First-principles data

Calculations on CdO$_3$Sn (R3c) with PBEsol yield a bulk modulus of 163 GPa. Experimentally, CdO3Sn (phase not stated) has a bulk modulus of 185 GPa.

With SevenNet-l3i5 (machine-learned potential), we obtain for CaO$_2$Zn (P-4m2) a bulk modulus of 96 GPa.

Calculations on GeSi$_8$Sn$_3$ (Cm) with PET-OMAD-S (machine-learned potential) yield a bulk modulus of 69 GPa.

Calculations on ordered Hf$_{0.5}$Ti$_{0.5}$Br$_4$ (P2) with SevenNet-l3i5+D3(BJ) (machine-learned potential) yield a bulk modulus of 12 GPa.